Within PW91, a (11-20) slab of Zn2MgS2Se [#156] (thickness t = 7.9 Å) is found to have an electron affinity of 3.32 eV.
Te replacing P (next to 1 Mo, 4 Ta and 1 W) in ordered TaW0.5Mo0.5P2 [#38] (1-in-12 replacement) was studied in PBEsol, where its substitution energy E_sub equals 3.13 eV.
A neutral Si vacancy (site 3 of 9) in Si9C [#160] (simulation box of 40 atoms) was studied in r2SCAN, where its mean density of states in a window of roughly ±0.4 eV centred on EF equals 0.105 states/eV per atom.
ordered W0.25Mo0.75N [#164] was studied in PBEsol, where its mean density of states in a window of roughly ±0.4 eV centred on EF equals 0.404 states/eV per atom.
Sn3Ge8Si3 [#8] was studied in PET-OMat-S (machine-learned potential), where its formation energy from the elements equals 0.07 eV/atom.
Within MACE-MPA-0+D3(BJ) (machine-learned potential), ordered Al0.5Ga1.5O3 [#8] is found to have a ΔH_mix relative to Al2O3 (C2/m) and Ga2O3 (C2/m) of 0.084 meV/atom.
Within LDA+SOC, orthorhombic tungsten ditelluride is found to have a mean density of states in a window of roughly ±0.4 eV centred on EF of 0.309 states/eV per atom.
A sheet of Sn2GeSe6 [#12] (number of layers: 2) was studied in r2SCAN+D3(BJ), where its me* equals 0.32 mₑ.
A (010) slab of AlGa2P3 [#44] (thickness t = 5.8 Å) was studied in PBE+D3(BJ), where its computed lowest direct band-gap energy E_dir equals 0.751 eV.
Within PBE, a (100) slab of zinc metastannate [#12] (thickness t = 19.0 Å) is found to have an average nearest-neighbor distance of 1.987 Å, a slab thickness between the outermost nuclei of 17.02 Å and a min. internuclear distance of 1.927 Å.
As replacing Se in cadmium selenide [#36] (biaxial ε∥ = -0.8% on (11-20), 12.5% As) was studied in PBEsol (remark: doubtful), where its total magnetic moment per cell equals 0.290 Bohr magnetons and its max. atomic spin moment ms equals 0.066 Bohr magnetons.
A (11-20) slab of ordered In0.5Ga0.5N [#160] (thickness t = 5.1 Å) was studied in HSE06@PBE, where its ionization potential equals 5.95 eV.